Computed values

compound & system & method & remark & initial-state Zn 1s binding-energy shift (relative to its element's mean in the defect-free film) [eV] & initial-state Zn 1s binding-energy shift (relative to the same atom without the defect) [eV] \\
\hline
amorphous InGaZnO$_{4}$ with a low mass density of 4.75 g cm⁻³ & Zn atom (bonded to 3 O; 3.12 Å from the defect) at interstitial H (charge -1; as a hydroxyl; nearest metals Zn at 2.6 Å, In at 2.8 Å, In at 2.8 Å, Zn at 2.9 Å and Zn at 3.1 Å) & r2SCAN & not checked against measurements; a learned potential made the glass; it may ionize in a larger cell; metals trap two of the electrons, and in HSE06 such forms are almost never as stable as charge +1; without the cell's charged background, about 0.2 eV higher per unit of positive charge; with the core hole its sign may differ & 0.07 & 0.00 \\
amorphous ternary oxide containing indium and zinc in a mole ratio of 1 to 1 & Zn atom (bonded to 4 O; 3.00 Å from the defect) at an O vacancy (charge 0; the missing O was bonded to 3 In; nearest metals In at 1.8 Å, In at 1.9 Å, In at 2.7 Å, Zn at 3.0 Å and Zn at 3.3 Å) & r2SCAN & not checked against measurements; a learned potential made the glass; with the core hole its sign may differ & 0.28 & 0.02 \\
amorphous phase of In-Ga-Zn-O with 5:1:6 cation stoichiometry & Zn atom (bonded to 4 O; to 5 O without the defect; 2.34 Å from the defect) at an O vacancy (charge 0; the missing O was bonded to 2 In and 2 Zn; nearest metals Zn at 2.1 Å, In at 2.3 Å, Zn at 2.3 Å, In at 2.5 Å and Zn at 2.9 Å) & r2SCAN & not checked against measurements; a learned potential made the glass; it may ionize in a larger cell; with the core hole its sign may differ & 0.42 & 0.71 \\
amorphous phase of In-Ga-Zn-O with 2:1:3 cation stoichiometry & Zn atom (neighbours O at 1.92, 2.09 and 2.13 Å; H at 1.54 Å; nearest metal Zn at 3.04 Å; 1.54 Å from the defect) at an O vacancy holding one H (charge -1; as H on metal; the missing O was bonded to 1 In, 2 Ga and 1 Zn; nearest metals Ga at 1.3 Å, In at 1.7 Å, Zn at 2.7 Å, Ga at 3.1 Å and Zn at 3.3 Å) & r2SCAN & not checked against measurements; a learned potential made the glass; metals trap two of the electrons, and in HSE06 such forms are almost never as stable as charge +1; without the cell's charged background, about 0.2 eV higher per unit of positive charge; with the core hole its sign may differ & 0.29 & 0.36 \\
amorphous phase of In-Ga-Zn-O with 1:1:4 cation stoichiometry & Zn atom (bonded to 4 O; 3.53 Å from the defect) at an O vacancy holding one H (charge -1; as H on metal; the missing O was bonded to 4 Zn; nearest metals Zn at 1.9 Å, Zn at 2.1 Å, Zn at 2.1 Å, Zn at 2.8 Å and Zn at 3.0 Å) & r2SCAN & not checked against measurements; a learned potential made the glass; it may ionize in a larger cell; metals trap two of the electrons, and in HSE06 such forms are almost never as stable as charge +1; without the cell's charged background, about 0.2 eV higher per unit of positive charge; with the core hole its sign may differ & 0.34 & 0.06 \\
amorphous phase of In-Ga-Zn-O with 1:3:6 cation stoichiometry & Zn atom (bonded to 4 O; 2.51 Å from the defect) at interstitial H (charge -1; as a hydroxyl; nearest metals Zn at 2.5 Å, Zn at 2.6 Å, In at 2.7 Å, Ga at 3.0 Å and Zn at 3.0 Å) & r2SCAN & not checked against measurements; a learned potential made the glass; it may ionize in a larger cell; metals trap two of the electrons, and in HSE06 such forms are almost never as stable as charge +1; includes a lasting rearrangement of the glass; without the cell's charged background, about 0.2 eV higher per unit of positive charge; with the core hole its sign may differ & -0.02 & 0.20 \\
amorphous phase of In-Ga-Zn-O with 1:3:2 cation stoichiometry & Zn atom (bonded to 4 O; 2.67 Å from the defect) at an O vacancy holding one H (charge -1; as H on metal; the missing O was bonded to 1 In, 1 Ga and 1 Zn; nearest metals Zn at 1.5 Å, Ga at 1.6 Å, In at 2.4 Å, Ga at 3.1 Å and Zn at 3.3 Å) & r2SCAN & not checked against measurements; a learned potential made the glass; the structure isn't a minimum in HSE06; metals trap two of the electrons, and in HSE06 such forms are almost never as stable as charge +1; without the cell's charged background, about 0.2 eV higher per unit of positive charge; with the core hole its sign may differ & 0.16 & 0.12 \\
amorphous Ga-Zn oxide (Ga:Zn = 1:5) & Zn atom (bonded to 4 O; 3.49 Å from the defect) at an O vacancy holding one H (charge +1; as H on metal; the missing O was bonded to 2 Ga and 1 Zn; nearest metals Ga at 1.7 Å, Zn at 1.8 Å, Ga at 3.0 Å, Zn at 3.5 Å and Zn at 3.5 Å) & r2SCAN & not checked against measurements; a learned potential made the glass; includes a lasting rearrangement of the glass; without the cell's charged background, about 0.2 eV higher per unit of positive charge; with the core hole its sign may differ & -0.26 & 0.00 \\